First-principles data

According to LAK ΔSCF on r2SCAN geometries, a Zn atom (neighbours O at 2.03, 2.06, 2.11 and 2.12 Å; H at 1.77 Å; nearest metal In at 2.99 Å; 1.77 Å from the defect) at interstitial H (charge -1; as H on metal; nearest metals Zn at 1.8 Å, In at 1.8 Å, In at 2.8 Å, Ga at 2.9 Å and In at 3.0 Å) in amorphous phase of In-Ga-Zn-O with 4:1:1 cation stoichiometry (remark: not checked against measurements; a learned potential made the glass; usually not the lowest form at this charge; without the cell's charged background, about 0.2 eV higher per unit of positive charge) has a core-level Zn 2p binding-energy shift (relative to its element's mean in the defect-free film) of -0.10 eV.

According to r2SCAN, a Ga atom (bonded to 4 O; 3.22 Å from the defect) at an O vacancy (charge 0; the missing O was bonded to 3 Ga; nearest metals Ga at 1.3 Å, Ga at 1.8 Å, Ga at 1.9 Å, Ga at 3.2 Å and Ga at 3.4 Å) in amorphous Ga2O3 (remark: such values missed their lab check; a learned potential made the glass; includes a lasting rearrangement of the glass) has a quadrupole coupling C_Q of ⁷¹Ga of 16.7 MHz and a field-gradient asymmetry η of 0.58.

According to LAK on r2SCAN geometries, an O atom (bonded to 1 In, 1 Ga and 1 Zn; 2.52 Å from the defect) at an O vacancy holding one H (charge -1; as H on metal; the missing O was bonded to 1 In, 1 Ga and 2 Zn; nearest metals Ga at 1.5 Å, Zn at 1.9 Å, Zn at 2.6 Å, In at 2.7 Å and Ga at 3.6 Å) in amorphous phase of In-Ga-Zn-O with 1:3:2 cation stoichiometry (remark: such values missed their lab check; a learned potential made the glass; it may ionize in a larger cell; metals trap two of the electrons, and in HSE06 such forms are almost never as stable as charge +1) has a quadrupole coupling C_Q of ¹⁷O of 5.20 MHz.

At the r2SCAN on r2SCAN+rVV10 geometries level, a surface Mo atom (bonded to H and 10 Mo, and to C of the adsorbate; 0.1 Å above the adsorbate-free surface's top heavy atom) beside reacted AlHMe2 (split into CH3Al (on Mo), H (on Mo) and CH3 (on Mo)) on uncovered (110) face of molybdenum (areal coverage of 0.89 per square nanometer) (remark: other products may be lower) shows a Bader charge of Mo (ground state) of 0.28 e and a Bader charge of Mo (with the core hole, counting its charge) of -0.17 e.

At the HSE06 level, a Si dangling bond (backed by two Si and one O) near the interface of SiO2 on Si(001) (model 3) (depth in Si = 0.8 Å, relative to interface 2) (remark: one site in one model; one charge is only metastable; this method failed its lab check) shows a transition level above valence band of Si (0/-1) of 1.30 eV, a transition level below conduction band of Si (0/-1) of -0.17 eV, a transition level above valence band of amorphous SiO2 (0/-1) of 5.44 eV and a transition level below conduction band of amorphous SiO2 (0/-1) of 2.03 eV.

According to LC-ωPBE-D3(BJ)/SMD//B3LYP-D4 with no outer waters, the aqueous conversion of [WO3(H3SiO4)]⁻ (tetrahedral, singlet, ligand bound by 1 O, protonated at O ×3) to [WO2(H3SiO4)(OH)2(H2O)]⁻ (octahedral, singlet, ligand bound by 1 O, protonated at O ×3) (balanced by liquid water; ligand, in any protonation state: silicate) (remark: not checked against measurements) has a standard Gibbs energy change at 25 °C of 27.0 kJ/mol.

At the optB88-vdW//r2SCAN+rVV10 level, the reaction N-H* + Ru(tmm)(CO)3 → N-Ru(CO)3(tmm·H)* (Ru(tmm)(CO)3 = tricarbonyl(trimethylenemethane)ruthenium) at a full inhibitor layer of butylamine (bound by BuNH2 → C4H11N*; 1.7 per nm²), less one molecule per cell, on NH2/NH-terminated amorphous Si3N4 (4.3 NH2/nm², 4.3 NH/nm²) (lateral cell area: 1.16 nm²) (remark: not checked against measurements; a lower path may exist; from a constrained structure, not a true saddle; its edge-sharing tetrahedra may be unusually reactive; one patch of a glass that a learned potential made; the slab has a lower form; the true top may be higher) shows a transition-state energy (relative to the separated reactants) of 0.03 eV, an activation barrier (from the adsorbed state) of 0.93 eV and a shift of the transition-state energy by the inhibitor (inhibited less uninhibited surface, each at its best site) of -0.10 eV.

At the r2SCAN level, an O atom (neighbours In at 2.08 Å (which has 5 O), In at 2.21 Å (6 O), In at 2.28 Å (6 O), In at 2.61 Å (5 O); 3.07 Å from the defect) at an O vacancy holding one H (charge +1; as H on metal; the missing O was bonded to 3 In; nearest metals In at 2.1 Å, In at 2.3 Å, In at 2.5 Å, In at 3.1 Å and In at 3.2 Å) in amorphous indium zinc oxide with an atomic In:Zn ratio of 5:1 (remark: such values missed their lab check; a learned potential made the glass) shows a quadrupole coupling C_Q of ¹⁷O of -1.73 MHz and a field-gradient asymmetry η of 0.64.